Computed values

crystal, space group, system, method, result
NiPdSn₄, P4/mmm, -, DFT-PBEsol, electronic density of states near the Fermi level (within about 0.2 eV) 0.442 states/eV per atom; polycrystalline shear modulus in the Voigt-Reuss-Hill approximation 28.04 GPa; Young's modulus (Voigt–Reuss–Hill average) 75.62 GPa; elastic tensor component C11 118.7 GPa; elastic tensor component C12 70.08 GPa; elastic tensor component C13 60.36 GPa
V2W2CN, I-4m2, on the lattice of Ti2W2CN, DFT-PBEsol, "electronic density of states near the Fermi level (within about 0.2 eV) 0.700 states/eV per atom; free-carrier plasma energy averaged over all directions 3.749 eV; bare in-plane plasma frequency ω_p,ab 3.867 eV; Drude ħω_p (c-axis component) 3.501 eV; orientationally averaged ρλ figure of merit 11.10 10⁻¹⁶ Ω m²; resistivity–mean free path product in the basal plane 10.79 10⁻¹⁶ Ω m²"
AuScSe₂, R3m, -, MS2, calculated E_g 0.51 eV
GaO₄Ta, I4₁md, -, DFT-PBEsol, compression modulus 222 GPa